First-principles data

We ran r²SCAN+rVV10 on C10H8O3 (P-1, No. 2) and found that its E_hull is 238 meV per atom, its atomisation energy per atom is 5.22 eV/atom and its calculated density is 1.56 g/cc.
When Bi5Sc6Te (C2/m, No. 12) is calculated with r²SCAN+rVV10, the main component Vzz of the EFG tensor at Te is 0.13 ×10²¹ V/m² and the asymmetry parameter of the electric field gradient at Te is 0.81.